{"formula": "the bcc Mo(110) / Al-terminated θ-CuAl2(110) junction", "case": "listed from the bottom up, matched at 15:5 surface cells, strained by up to 2.8%, each crystal's close-packed rows turned from the last one's by 2°", "xc": "DFT (PBEsol)", "remark": "the same calculation in r2SCAN missed its lab check; an idealized interface", "work of adhesion (between the lower Mo and the upper CuAl2) [J/m²]": 3.29}
{"formula": "Mo(CO)6 on hydroxylated anatase TiO2(001) with 4.7 terminal OH per nm²", "case": "non-dissociative adsorption, θ = 0.78 nm⁻²", "xc": "ωB97M-V//r2SCAN+rVV10", "remark": "not checked against measurements; the real surface's reconstruction is left out", "adsorption energy (negative if bound) [eV]": -0.61}
{"formula": "SrTiO3", "sg": "Pm-3m", "case": "cubic perovskite structure, in tension along [100], other stresses relaxed", "xc": "DFT (PBEsol)", "remark": "in r2SCAN the structure is unstable, or nearly so, even before it's strained", "true tensile stress (at 1% tensile strain) [GPa]": 2.85, "true tensile stress (at 2.5% tensile strain) [GPa]": 6.66, "true tensile stress (at 5% tensile strain) [GPa]": 11.8, "true tensile stress (at 7.5% tensile strain) [GPa]": 15.7, "true tensile stress (at 10% tensile strain) [GPa]": 18.7, "true tensile stress (at 12.5% tensile strain) [GPa]": 20.9}
{"formula": "ZrMoSi", "sg": "Pnma", "case": "DFT-r2SCAN optimised structure, b0 < a0 < c0", "xc": "DFT (PBEsol)", "ballistic conductance per area (across the (001) plane) [×10¹⁵ S/m²]": 0.370, "ballistic conductance per area (across the (100) plane) [×10¹⁵ S/m²]": 0.416, "ballistic conductance per area (across the (010) plane) [×10¹⁵ S/m²]": 0.335, "ballistic conductance per area (across the (110) plane) [×10¹⁵ S/m²]": 0.350, "ballistic conductance per area (across the (101) plane) [×10¹⁵ S/m²]": 0.396, "ballistic conductance per area (across the (011) plane) [×10¹⁵ S/m²]": 0.333}
{"formula": "bare (110) face of tungsten", "case": "reaction [CH3S]* + MoCl5 → Cl* + [CH3S]MoCl4* at a full inhibitor layer of methanethiol (bound by MeSH → CH3S* + ½ H2; 8.1 per nm²), 1.48 nm² supercell", "xc": "rev-vdW-DF2//r2SCAN+rVV10", "remark": "not checked against measurements; a lower path may exist; from a constrained structure, not a true saddle; the adsorbed precursor is ionized, so this holds only at about one per cell", "activation barrier (from the adsorbed state) [eV]": 2.72}
{"formula": "a-InGaZnO4 at a low density of 5.24 g/cm³", "case": "O atom (neighbours Ga at 1.82 Å (which has 5 O), Ga at 1.92 Å (4 O), Zn at 1.97 Å (4 O); 2.48 Å from the defect) at interstitial H (charge -1; as H on metal; nearest metals Ga at 1.6 Å, In at 2.0 Å, Ga at 2.9 Å, Ga at 3.1 Å and Ga at 3.1 Å)", "xc": "HSE06 on r2SCAN geometries", "remark": "such values missed their lab check; a learned potential made the glass; usually not the lowest form at this charge; the sign means little, as η is near 1", "quadrupole coupling C_Q of ¹⁷O [MHz]": 5.53, "field-gradient asymmetry η": 0.92}
{"formula": "bare, unpassivated (110) RuAl", "case": "surface Ru atom (bonded to 6 Al and 4 Ru, and to Si and I of the adsorbate; 0.2 Å above the adsorbate-free surface's top heavy atom) beside reacted SiH2I2 (split into SiH (on Ru), H (on Ru), I (on Ru) and I (on Al and Ru)), at a coverage of 1.00/nm²", "xc": "r2SCAN ΔSCF on r2SCAN+rVV10 geometries", "remark": "its lab check passed, but had no case like this; its calibration, in a metal, may not carry over; other products may be lower", "core-level Ru 3d5/2 binding energy (from the Fermi level, calibrated to one measured line) [eV]": 279.09}
{"formula": "amorphous phase of In-Ga-Zn-O with 1:1:2 cation stoichiometry", "case": "Zn atom (bonded to 4 O; 3.50 Å from the defect) at an O vacancy (charge +2; the missing O was bonded to 3 In and 1 Zn; nearest metals In at 2.1 Å, In at 2.2 Å, Zn at 2.4 Å, In at 2.8 Å and Zn at 3.5 Å)", "xc": "LAK on r2SCAN geometries", "remark": "such values missed their lab check; a learned potential made the glass; includes a lasting rearrangement of the glass", "quadrupole coupling C_Q of ⁶⁷Zn [MHz]": -27.9}
{"formula": "interface between Si4O5N2 and Si(001)", "case": "Si dangling bond (backed by three Si, a model of the Pb1 centre) near the interface, 1.0 Å into the Si from interface 2, total charge 0, reaction: Si-H → bare Si + H in a nearby bond", "xc": "HISS + transition-state theory with a kT/h prefactor", "remark": "one path at one site in one model; the same calculation in HSE06 missed its lab check", "log10 of the zero-point-corrected forward rate per second (at 125 °C)": -21.6, "log10 of the zero-point-corrected forward rate per second (at 400 °C)": -7.3}
{"formula": "monoclinic hafnium dioxide", "sg": "P2_1/c", "case": "N_O–C_O center, charge +2, spin 1/2, on the O site with 3 Hf at a mean 2.08 Å and the O site with 3 Hf at a mean 2.08 Å, about C1 symmetry, nucleus: Hf with 6 O at 2.03 to 2.25 Å and 1 C at 2.38 Å, 2.38 Å from the atom with the most spin", "xc": "hybrid DFT (HSE06)", "remark": "hardly checked against measurements for such a metal; the orbital term is left out, and may be large; the isotropic part lacks core polarization", "principal ¹⁷⁷Hf hyperfine value (smallest in size) [MHz]": 40.4, "principal ¹⁷⁷Hf hyperfine value (middle in size) [MHz]": 40.8, "principal ¹⁷⁷Hf hyperfine value (largest in size) [MHz]": 55.6}
{"formula": "SiOCH model surface of methylated a-SiO2 (2.8 Si-CH3/nm², 1.4 OH/nm²)", "case": "reaction OH* + BuNH2 → C4H10N* + H2O (BuNH2 = butylamine), 1.45 nm² supercell, gas pressure 10 Pa", "xc": "transition-state theory on ωB97M-V//r2SCAN+rVV10", "remark": "not checked against measurements; one patch of a glass that a learned potential made; the slab may have a lower form", "Arrhenius activation energy of desorption of the gaseous product (250 °C) [eV]": 0.28, "log10 of the rate constant of desorption of the gaseous product in s⁻¹ (250 °C)": 12.3}
{"formula": "the gas-phase reaction AlH2Cp → AlH + CpH", "xc": "rev-vdW-DF2//PBE0-D3(BJ)", "remark": "the same calculation in ωB97M-V missed its lab check on main-group barriers; the saddle lies below the separated products; a bond opens before this saddle, over an unknown barrier", "activation enthalpy at 298 K (one step) [kJ/mol]": 182.0}
{"formula": "rock-salt TiN", "sg": "Fm-3m", "case": "Pt migration by the vacancy mechanism, path: the lowest for long-range travel, on Ti's site, paired with a vacancy of Ti", "xc": "DFT (PBEsol)", "remark": "not checked against measurements", "migration barrier [eV]": 3.83, "migration volume (positive if pressure raises the barrier) [Å³]": 6.0, "slope of the migration barrier with tensile biaxial strain in the (001) plane (minimum over orientations) [meV/%]": -298, "slope of the migration barrier with tensile biaxial strain in the (001) plane (maximum over orientations) [meV/%]": -120, "slope of the migration barrier with tensile strain under uniaxial stress along [100] (minimum over orientations) [meV/%]": -124, "slope of the migration barrier with tensile strain under uniaxial stress along [100] (maximum over orientations) [meV/%]": 25}
{"formula": "the gas-phase dissociative ionization e⁻ + Sb(SiH3)2 → Sb(SiH3)⁺ + SiH3 + 2 e⁻", "xc": "r2SCAN-D4//ωB97X-D3(BJ)", "remark": "not checked against measurements", "thermochemical threshold energy at 0 K [eV]": 10.64}
{"formula": "NiAs-type IrSn", "sg": "P6_3/mmc", "xc": "DFT (PBEsol)", "remark": "not checked against measurements", "ballistic conductance per area (across the (0001) plane) [×10¹⁵ S/m²]": 0.623, "ballistic conductance per area (across the (10-10) plane) [×10¹⁵ S/m²]": 0.741, "ballistic conductance per area (across the (11-20) plane) [×10¹⁵ S/m²]": 0.728, "ballistic conductance per area (across the (10-11) plane) [×10¹⁵ S/m²]": 0.698, "ballistic conductance per area (mean over all planes) [×10¹⁵ S/m²]": 0.686}
{"formula": "hydroxyl-covered α-Al2O3(0001) surface bearing 15.3 bridging OH groups nm⁻²", "case": "reaction O-SiMe3* + Al2Me6 → O-Al2Me5* + SiMe4 (inhibitor's displacement; following O-H* + SiMe3(NMe2) → O-SiMe3* + HNMe2; the grafted Si is bonded to one O of the surface), 1.37 nm² surface cell", "xc": "r2SCAN+rVV10", "remark": "not checked against measurements", "adsorption energy before reaction (negative if bound) [eV]": -0.75, "reaction energy (from the separated reactants to the separated products, at the best site found) [eV]": -1.00}